First-principles data

## La3LuNa4O4 in #107
r²SCAN+D3(BJ) results
ΔH_f: -2.03 eV per atom

## Sb3GaS4Te2 in #8
PET-OMAD-S+D3(BJ) (machine-learned potential) results
remark: doubtful: this method may have relaxed the cell to another structure than the given one
ΔH_f: -0.33 eV per atom

## La2S2Te in #71
revTPSS results
remark: doubtful: it includes the strain energy of another functional's geometry
ΔH_f: -2.00 eV per atom

## BeCd2Se3 in #156
DFT-LDA results
remark: doubtful: it includes the strain energy of another functional's geometry
ΔH_f: -0.52 eV per atom

## KICl2 in C2/c
rMS-RPBEl results
ΔH_f: -1.10 eV per atom

## ordered Sr0.5Ca0.5S2 in #13
r²SCAN+rVV10 results
ΔH_f: -1.65 eV per atom

## ordered AlP0.25As0.5Sb0.25 in #115
r²SCAN-L results
ΔH_f: -0.52 eV per atom

## SnGe4 in C2/m
DFT (PBEsol) results
ΔH_f: 0.03 eV per atom

## ScRhCuSi in #216
LAK results
ΔH_f: -0.57 eV per atom

## CaPtGe in #194
HSE06 hybrid DFT results
remark: doubtful: it includes the strain energy of another functional's geometry
ΔH_f: -0.90 eV per atom

## Zn2C in P63/mmc
r²SCAN+SOC results
ΔH_f: 0.89 eV per atom

## LaGaZn in C2/m
HSE06 hybrid DFT results
ΔH_f: -0.62 eV per atom

## Sn2GeSiO8 in Cmmm
DFT (PBEsol) results
ΔH_f: -1.95 eV per atom

## Ca2AuCu in #38
HSE06 hybrid DFT results
remark: doubtful: it includes the strain energy of another functional's geometry
ΔH_f: -0.45 eV per atom

## Ag2InGaO4 in Pmma
r2SCAN meta-GGA results
ΔH_f: -1.30 eV per atom

## ordered Cs0.5Na0.5S in #44
HSE06 hybrid DFT results
ΔH_f: -0.87 eV per atom